Calculated properties

According to MS0, L12 Pt3Sn [Pm-3m] has a density of states within about 0.2 eV of the Fermi level of 0.307 states/eV per atom and a mean Fermi velocity of 3.370 10⁵ m/s.
According to DFT (LDA), KTlS [P3m1, trigonal] has a volume of 29 Å³ per atom.
At the DFT-HSE06 level, GdCuO2 [P6_3/mmc, hexagonal] (-3% biaxial strain in the (0001) plane, other dimensions held) (remark: without LO-TO splitting) shows a highest zone-center phonon of 764 cm⁻¹.
At the DFT-HSE06 level, Ti2N2S [P-3m1, trigonal] (on the lattice of Hf2N2S) (remark: doubtful) shows a calculated smallest direct gap of 1.639 eV.
At the MS-B86bl level, IrAl2 [P-62m, hexagonal] shows a density of states within about 0.2 eV of the Fermi level of 0.251 states/eV per atom.
According to DFT-PBEsol, CsNaAg2Se2 [P-3m1, trigonal] has a shear modulus (Hill average) of 15.84 GPa, a Young's modulus (Hill average) of 41.13 GPa, an elastic constant C11 of 83.22 GPa, an elastic constant C12 of 36.97 GPa, an elastic constant C13 of 23.71 GPa and an elastic constant C33 of 28.05 GPa.
At the r2SCAN+D3(BJ)-ATM level, Mg2CdZnS4 [Amm2, orthorhombic] (remark: doubtful: it includes the strain energy of another functional's geometry) shows a formation energy of -1.3 eV per atom.
At the DFT-HSE06 level, Li4BrCl3 [Amm2, orthorhombic] shows a calculated band gap of 6.5 eV.
According to rVV10, TiSnS4 [P3m1] (-1% biaxial strain in the (0001) plane) (remark: without LO-TO splitting) has a highest zone-center phonon of 357 cm⁻¹.
At the TM level, BaYNO [P4/mmm, tetragonal] shows a formation energy of -1.9 eV per atom.
At the r2SCAN-L level, Ag2InScSe3S [P1, triclinic] (remark: doubtful) shows a hole mass (harmonic mean over directions) of 0.851 m_e.
According to DFT-r2SCAN, Cd3Se2Te [C222] has a calculated band gap of 1.0 eV.
At the BEEF-vdW level, W4Mo [P-1, triclinic] shows a volume of 16 Å³ per atom.
At the DFT-PBEsol level, CaCoSn [P4/nmm, tetragonal] shows a transverse speed of sound in a polycrystal of 2.296 km/s and an elastic Debye temperature of 273.7 K.
According to DFT-r2SCAN, Pt2IBr3 [P1, triclinic] (-3% biaxial strain in the (001) plane) has a static dielectric constant of 7.
According to DFT-PBEsol, CdAlB4 [Immm, orthorhombic] has a volume of 10 Å³ per atom.